Simulation summary

* strontium silver selenide SrAg2Se2 (space group I4/mmm, No. 139): r²SCAN E_f -1.0 eV atom⁻¹